{"formula": "indium gallium selenide (InGaSe3)", "sg": "P21/m", "case": "ultrathin sheet, 4 layers", "xc": "rVV10", "mean distance to the closest neighbouring atom [Å]": 2.518, "vertical height h between the lowest and highest atoms [Å]": 18.18, "average spacing between neighboring layers [Å]": 5.068}
{"formula": "Ba-Ir-Ni-Cu compound BaIrNiCu", "sg": "R3m", "case": "(11-20) surface plane, 4.2 Å film", "xc": "DFT (PBEsol)", "mean distance to the closest neighbouring atom [Å]": 2.501, "film thickness measured between the outermost atomic centers [Å]": 2.415, "smallest interatomic separation [Å]": 2.285}
{"formula": "Sc-Ru-Ag compound Sc3RuAg2", "case": "slab model of the (110) surface, about 9 Å thick (on the ordered crystal's own axes), with Cu for the outermost Ag", "xc": "DFT (PBEsol)", "mean distance to the closest neighbouring atom [Å]": 2.687, "vertical height h between the lowest and highest atoms [Å]": 6.850, "nearest-neighbour distance from a substitution site to the rest of the slab [Å]": 2.627}
{"formula": "Ti-W compound TiW8", "sg": "I4/mmm", "case": "(110) surface plane, 13.4 Å film", "xc": "DFT (r2SCAN)", "mean distance to the closest neighbouring atom [Å]": 2.704, "film thickness measured between the outermost atomic centers [Å]": 11.14, "smallest interatomic separation [Å]": 2.674}
{"formula": "MgYPt4Al2", "case": "(11-20) film, about 9 Å thick (on the ordered crystal's own axes), with Zn for the outermost Mg", "xc": "DFT (PBEsol)", "mean distance to the closest neighbouring atom [Å]": 2.588, "vertical height h between the lowest and highest atoms [Å]": 6.856, "nearest-neighbour distance from a substitution site to the rest of the slab [Å]": 2.498}
{"formula": "zinc telluride (ZnTe)", "sg": "R-3m", "case": "ultrathin sheet, 1 layer", "xc": "HSE06+D3", "mean distance to the closest neighbouring atom [Å]": 2.650, "vertical height h between the lowest and highest atoms [Å]": 3.734, "a-axis lattice constant [Å]": 4.298}
{"formula": "Sc-Fe-In compound Sc2FeIn", "sg": "P4/mmm", "case": "(110) surface plane, 4.5 Å film", "xc": "DFT (r2SCAN)", "mean distance to the closest neighbouring atom [Å]": 2.464, "film thickness measured between the outermost atomic centers [Å]": 2.590, "smallest interatomic separation [Å]": 2.280}
{"formula": "SrPdAuAs2", "sg": "P4/nmm", "case": "(100) surface, 6.7 Å film", "xc": "DFT (r2SCAN)", "mean distance to the closest neighbouring atom [Å]": 2.674, "film thickness measured between the outermost atomic centers [Å]": 4.989, "smallest interatomic separation [Å]": 2.455}
{"formula": "barium lanthanum oxide (Ba3LaO4)", "sg": "Pmn21", "case": "(110) surface plane, 11.5 Å film", "xc": "DFT (r2SCAN)", "mean distance to the closest neighbouring atom [Å]": 2.426, "film thickness measured between the outermost atomic centers [Å]": 10.80, "smallest interatomic separation [Å]": 2.250}
{"formula": "AgZnInSe3", "sg": "Cm", "case": "(010) surface, 6.2 Å film", "xc": "hybrid DFT (HSE06)", "mean distance to the closest neighbouring atom [Å]": 2.484, "film thickness measured between the outermost atomic centers [Å]": 4.787, "smallest interatomic separation [Å]": 2.377}
{"formula": "Zr4WZn3", "sg": "P4/mmm", "case": "(110) surface, 11.8 Å film", "xc": "DFT (r2SCAN)", "mean distance to the closest neighbouring atom [Å]": 2.838, "film thickness measured between the outermost atomic centers [Å]": 9.778, "smallest interatomic separation [Å]": 2.773}
{"formula": "strontium arsenide (Sr3As2)", "sg": "Immm", "case": "(100) surface plane, 9.1 Å film", "xc": "DFT (r2SCAN)", "mean distance to the closest neighbouring atom [Å]": 2.969, "film thickness measured between the outermost atomic centers [Å]": 6.957, "smallest interatomic separation [Å]": 2.863}
{"formula": "CaGa2SiN4 (100) surface", "sg": "I-42m", "case": "9.8 Å film", "xc": "hybrid DFT (HSE06)", "mean distance to the closest neighbouring atom [Å]": 1.864, "film thickness measured between the outermost atomic centers [Å]": 9.151, "smallest interatomic separation [Å]": 1.716}
{"formula": "Hf2SSe3", "sg": "Pmn21", "case": "ultrathin sheet, 1 layer", "xc": "HSE06+D3", "mean distance to the closest neighbouring atom [Å]": 2.598, "vertical height h between the lowest and highest atoms [Å]": 3.156, "a-axis lattice constant [Å]": 3.713, "lattice parameter b [Å]": 6.426}
{"formula": "W-Ag compound WAg", "sg": "Cmme", "case": "(001) surface plane, 9.3 Å film", "xc": "DFT (r2SCAN)", "mean distance to the closest neighbouring atom [Å]": 2.697, "film thickness measured between the outermost atomic centers [Å]": 6.939, "smallest interatomic separation [Å]": 2.658}
{"formula": "Nb-Au compound NbAu4", "sg": "I4/m", "case": "(101) surface plane, 10.5 Å film", "xc": "DFT (r2SCAN)", "mean distance to the closest neighbouring atom [Å]": 2.771, "film thickness measured between the outermost atomic centers [Å]": 9.646, "smallest interatomic separation [Å]": 2.713}